formula, case, method, remark, result
tetragonal (P4mm) PbTiO3(001) sandwiched between short-circuited Pt(001) electrodes, "17 cation planes thick, ending in TiO2, fcc Pt strained to fit the film, abrupt single-domain model, with Nb in place of all the outermost cations at its top interface, at the top electrode", PBEsol on r2SCAN+rVV10 geometries, the same calculation in r2SCAN+rVV10 missed its lab check; a band edge may be pinned at the Fermi level; includes any change in the interface's bonding, electron barrier with polarization pointing away from the electrode minus that with it pointing toward the electrode -0.27 eV
short-circuited MoN(0001)/GaN(0001)/MoN(0001) capacitor with a wurtzite film and N-terminated electrodes, "ferroelectric: 8 cation layers, single domain, electrodes: NiAs-type MoN strained to the ferroelectric, interfaces: abrupt", r2SCAN+rVV10, "this method missed its lab check; an electrode reconstructed; carriers spilled into the film in r2SCAN+rVV10, so barriers and fields reflect a pinned band edge, not the interface; includes any change in the interface's bonding", electron barrier with polarization pointing away from the electrode minus that with it pointing toward the electrode -2.38 eV; ferroelectric modulation of the electron barrier height after scaling to a thick film (polarisation away from minus towards the electrode) -2.18 eV; effective interfacial screening length -0.072 Å
short-circuited metal-ferroelectric-metal capacitor of P4mm BaTiO3(001) with SrO-terminated SrRuO3(001) as the metal, "17 cation planes with TiO2 outermost, ε_biaxial = -3%, SrRuO3 (Pm-3m perovskite) strained to the film's in-plane cell, sharp-interface monodomain model", PBEsol with a finer k-mesh on r2SCAN+rVV10 geometries, "the same calculation in r2SCAN+rVV10 missed its lab check; sensitive to spin; carriers spilled into the film in r2SCAN+rVV10, so barriers and fields reflect a pinned band edge, not the interface; includes any change in the interface's bonding", electron barrier with polarization pointing away from the electrode minus that with it pointing toward the electrode 1.23 eV
a shorted capacitor of polar (Pca21) Hf0.5Zr0.5O2 (001) between W(110) electrodes, "8 cation planes thick, ordered alloy, bcc W strained to fit the film, abrupt single-domain model, polarization counted from cubic fluorite, with 1/6 O added for each outermost cation at its top interface, at the bottom electrode", r2SCAN+rVV10, this method missed its lab check; includes any change in the interface's bonding, electron barrier with polarization pointing away from the electrode minus that with it pointing toward the electrode -0.27 eV; ferroelectric modulation of the electron barrier height after scaling to a thick film (polarisation away from minus towards the electrode) -0.25 eV; effective interfacial screening length -0.020 Å
tetragonal (P4mm) PbTiO3(001) sandwiched between short-circuited V(001) electrodes, "TiO2-terminated film of 17 cation planes, bcc V electrodes coherently strained to the film, sharp interfaces, monodomain", RPBE on r2SCAN+rVV10 geometries, "the same calculation in r2SCAN+rVV10 missed its lab check; the electrode is strained by up to 7.9%; sensitive to the k-mesh; carriers spilled into the film in r2SCAN+rVV10, so barriers and fields reflect a pinned band edge, not the interface; includes any change in the interface's bonding", electron barrier with polarization pointing away from the electrode minus that with it pointing toward the electrode 0.30 eV
a shorted capacitor of wurtzite Al0.67Sc0.33N (0001) between Au(111) electrodes, "8 cation planes thick, ordered alloy with zigzag chains of the rarer cation, fcc Au strained to fit the film, abrupt single-domain model", PBEsol on r2SCAN+rVV10 geometries, the same calculation in r2SCAN+rVV10 missed its lab check; an electrode reconstructed; includes any change in the interface's bonding, electron barrier with polarization pointing away from the electrode minus that with it pointing toward the electrode 0.62 eV
wurtzite Al0.67Sc0.33N(0001) film sandwiched between C-terminated TaC(111) electrodes under short-circuit conditions, "8-cation-layer film, minority cations ordered in zigzag chains, NaCl-type TaC electrodes strained to the film's lattice, monodomain, sharp interfaces", TASK on r2SCAN+rVV10 geometries, the same calculation in r2SCAN+rVV10 missed its lab check; includes any change in the interface's bonding, electron barrier with polarization pointing away from the electrode minus that with it pointing toward the electrode -0.47 eV
Mo(111)/w-AlN(0001)/Mo(111) capacitor in short circuit, "monodomain ferroelectric 8 cation layers thick, bcc Mo strained to be commensurate with it, sharp interfaces", LDA on r2SCAN+rVV10 geometries, the same calculation in r2SCAN+rVV10 missed its lab check; an electrode reconstructed; includes any change in the interface's bonding, electron barrier with polarization pointing away from the electrode minus that with it pointing toward the electrode 0.03 eV
tetragonal (P4mm) BaTiO3(001) sandwiched between short-circuited Pt(001) electrodes, "25 cation planes thick, ending in TiO2, fcc Pt strained to fit the film, abrupt single-domain model", spin-polarized r2SCAN+rVV10 on geometries relaxed without spin, "the same calculation in r2SCAN+rVV10 missed its lab check; carriers spilled into the film in r2SCAN+rVV10, so barriers and fields reflect a pinned band edge, not the interface; includes any change in the interface's bonding", electron barrier with polarization pointing away from the electrode minus that with it pointing toward the electrode 0.60 eV
polar Pca2_1 Hf0.5Zr0.5O2(001) slab between the Ti faces of two TiN(111) electrodes shorted together, "8 cation planes thick, ordered alloy, at -2% biaxial strain, rock-salt TiN strained to fit the film, abrupt single-domain model, polarization counted from cubic fluorite", RPBE on r2SCAN+rVV10 geometries, the same calculation in r2SCAN+rVV10 missed its lab check; includes any change in the interface's bonding, electron barrier with polarization pointing away from the electrode minus that with it pointing toward the electrode 0.36 eV
Cu(111)/w-Al0.75Y0.25N(0001)/Cu(111) capacitor in short circuit, "8-cation-layer monodomain film, zigzag-chain ordering of the minority cation, abrupt interfaces, face-centered cubic copper strained to match", RPBE on r2SCAN+rVV10 geometries, the same calculation in r2SCAN+rVV10 missed its lab check; includes any change in the interface's bonding, electron barrier with polarization pointing away from the electrode minus that with it pointing toward the electrode -0.10 eV
polar Pca2_1 HfO2(111) slab between the N faces of two MoN(0001) electrodes shorted together, "single-domain film of 6 cation layers, sharp interfaces, MoN (NiAs structure) strained to the film lattice, P relative to cubic fluorite", PBEsol on r2SCAN+rVV10 geometries, the same calculation in r2SCAN+rVV10 missed its lab check; the electrode is strained by up to 5.9%; an electrode reconstructed; includes any change in the interface's bonding, electron barrier with polarization pointing away from the electrode minus that with it pointing toward the electrode 0.19 eV
a shorted capacitor of tetragonal (P4mm) KNbO3 (001) between Co-ended CoAl(001) electrodes, "17 cation planes thick, ending in KO, CsCl-type CoAl strained to fit the film, abrupt single-domain model", spin-polarized r2SCAN+rVV10 on geometries relaxed without spin, "the same calculation in r2SCAN+rVV10 missed its lab check; sensitive to spin; carriers spilled into the film in r2SCAN+rVV10, so barriers and fields reflect a pinned band edge, not the interface; includes any change in the interface's bonding", electron barrier with polarization pointing away from the electrode minus that with it pointing toward the electrode 0.17 eV
a shorted capacitor of polar (Pca21) Hf0.5Zr0.5O2 (001) between Mo(110) electrodes, "8 cation planes thick, ordered alloy, bcc Mo strained to fit the film, abrupt single-domain model, polarization counted from cubic fluorite, with 1/2 O removed for each outermost cation at its top interface, at the bottom electrode", PBEsol on r2SCAN+rVV10 geometries, the same calculation in r2SCAN+rVV10 missed its lab check; includes any change in the interface's bonding, electron barrier with polarization pointing away from the electrode minus that with it pointing toward the electrode 0.13 eV
a shorted capacitor of wurtzite GaN (0001) between RuAl(110) electrodes, "8 cation planes thick, CsCl-type RuAl strained to fit the film, abrupt single-domain model", spin-polarized r2SCAN+rVV10 on geometries relaxed without spin, the same calculation in r2SCAN+rVV10 missed its lab check; the electrode is strained by up to 7.6%; includes any change in the interface's bonding, electron barrier with polarization pointing away from the electrode minus that with it pointing toward the electrode -0.43 eV
(001)-oriented tetragonal BaTiO3 film (P4mm) sandwiched between shorted oxygen-terminated RuO2(110) electrodes, "11 cation planes thick, ending in TiO2, rutile RuO2 strained to fit the film, abrupt single-domain model", PBEsol with a finer k-mesh on r2SCAN+rVV10 geometries, the same calculation in r2SCAN+rVV10 missed its lab check; sensitive to spin; includes any change in the interface's bonding, electron barrier with polarization pointing away from the electrode minus that with it pointing toward the electrode 0.04 eV
shorted metal-ferroelectric-metal structure of Pca2_1 Hf0.5Zr0.5O2(111) with Ru(0001) as top and bottom electrodes, "8 cation monolayers, chemically ordered, hcp Ru epitaxially strained to the ferroelectric, atomically sharp interfaces, monodomain, P referenced to the Fm-3m fluorite phase", PBEsol with a finer k-mesh on r2SCAN+rVV10 geometries, the same calculation in r2SCAN+rVV10 missed its lab check; includes any change in the interface's bonding, electron barrier with polarization pointing away from the electrode minus that with it pointing toward the electrode -0.19 eV
short-circuited Hf/wz-GaN/Hf heterostructure with all layers (0001)-oriented, "8 cation planes thick, hcp Hf strained to fit the film, single domain", PBEsol with a finer k-mesh on r2SCAN+rVV10 geometries, the same calculation in r2SCAN+rVV10 missed its lab check; an interface reacted; a band edge may be pinned at the Fermi level; includes any change in the interface's bonding, electron barrier with polarization pointing away from the electrode minus that with it pointing toward the electrode -1.12 eV
a shorted capacitor of wurtzite AlN (0001) between Ir(110) electrodes, "8 cation planes thick, fcc Ir strained to fit the film, abrupt single-domain model", PBEsol on r2SCAN+rVV10 geometries, the same calculation in r2SCAN+rVV10 missed its lab check; includes any change in the interface's bonding, electron barrier with polarization pointing away from the electrode minus that with it pointing toward the electrode 0.48 eV
Ag(111)/w-AlN(0001)/Ag(111) capacitor in short circuit, "monodomain ferroelectric 8 cation layers thick, fcc Ag constrained to its in-plane lattice, abrupt interfaces", TASK on r2SCAN+rVV10 geometries, the same calculation in r2SCAN+rVV10 missed its lab check; the electrode is strained by up to 5.3%; an electrode reconstructed; includes any change in the interface's bonding, electron barrier with polarization pointing away from the electrode minus that with it pointing toward the electrode 1.47 eV
short-circuited WN(0001)/Ga0.67Sc0.33N(0001)/WN(0001) capacitor with a wurtzite film and N-terminated electrodes, "t = 8 cation layers, ordered zigzag chains of minority cations, WN (NiAs type) strained to film, monodomain, abrupt interfaces", LDA on r2SCAN+rVV10 geometries, the same calculation in r2SCAN+rVV10 missed its lab check; an electrode reconstructed; includes any change in the interface's bonding, electron barrier with polarization pointing away from the electrode minus that with it pointing toward the electrode 0.44 eV
slab of Pca2_1 Hf0.5Zr0.5O2(001) in contact on both sides with the Co face of short-circuited CoSi2(001) electrodes, "8 cation planes across the film, ordered alloy configuration, misfit taken up by straining the fluorite-type CoSi2, abrupt single-domain approximation, P measured from cubic fluorite", LDA on r2SCAN+rVV10 geometries, the same calculation in r2SCAN+rVV10 missed its lab check; the electrode is strained by up to 5.1%; includes any change in the interface's bonding, electron barrier with polarization pointing away from the electrode minus that with it pointing toward the electrode -1.04 eV
a shorted capacitor of wurtzite ZnO (0001) between N-ended NbN(111) electrodes, "8 cation planes thick, rock-salt NbN strained to fit the film, abrupt single-domain model", r2SCAN+rVV10, "this method missed its lab check; an electrode reconstructed; sensitive to the k-mesh; carriers spilled into the film in r2SCAN+rVV10, so barriers and fields reflect a pinned band edge, not the interface; includes any change in the interface's bonding", electron barrier with polarization pointing away from the electrode minus that with it pointing toward the electrode -0.55 eV; ferroelectric modulation of the electron barrier height after scaling to a thick film (polarisation away from minus towards the electrode) -0.54 eV; effective interfacial screening length -0.028 Å
Ta(110)/w-GaN(0001)/Ta(110) capacitor in short circuit, "8 cation planes thick, bcc Ta strained to fit the film, single domain", PBEsol on r2SCAN+rVV10 geometries, "the same calculation in r2SCAN+rVV10 missed its lab check; an interface reacted; carriers spilled into the film in r2SCAN+rVV10, so barriers and fields reflect a pinned band edge, not the interface; includes any change in the interface's bonding", electron barrier with polarization pointing away from the electrode minus that with it pointing toward the electrode -1.29 eV